Q: What does PBEsol ΔSCF on HSE06 geometries give for an O atom (bonded to 1 Si at 1.62 Å and 2 Hf at 2.11 to 2.31 Å; 0.2 Å into the amorphous SiO2 from the SiO2/HfO2 interface nearest the channel's lower face) in a stack of HfO₂/N-incorporated SiO₂ on (001) silicon (remark: atoms' shifts narrowly missed their lab check; one small model of the interface; a final state kept from drawing electrons into an empty level)?
A: The O 1s core-level shift (CLS) from the average BE inside the amorphous SiO₂ covering the channel's upper face is -0.27 eV, the initial-state contribution to the O 1s core-level shift relative to the mean line position inside the amorphous SiO₂ on the upper face of the channel is 0.20 eV and the final-state contribution to the O 1s core-level shift relative to the mean line inside the amorphous SiO₂ on the upper face of the channel is -0.47 eV.

Q: What does scalar-relativistic CCSD(T) give for the isolated neutral Al–Sb diatomic system (CM-frame energies, classical scattering off the repulsive wall of the lowest electronic state found) (remark: not checked against measurements; the basis may hold a barely bound electron too tightly)?
A: The elastic momentum-transfer cross section Q_m at 3000 eV is 0.566 Å².